Calculations on Mo2S2SeTe (Cm) (+2% biaxial strain in the (100) plane, other dimensions held) with HSE06+D3(BJ) (remark: without LO-TO splitting) yield a top optical phonon of 450 cm-1.